Calculated properties

formula	symmetry	system	theory	result
Dy3Se2Sn	Immm	-	r²SCAN+rVV10	density ρ 8.30 g/cm^3; E_hull (compound itself excluded from the hull) 0 meV per atom; density of states at the Fermi level 0.29 per eV per atom
KSc3Se4	R-3m	spin-orbit: if heavy	r²SCAN with the coupling to phonons	r2SCAN electronic specific heat coefficient γ, including any spin-orbit correction 16.58 mJ/(mol K²)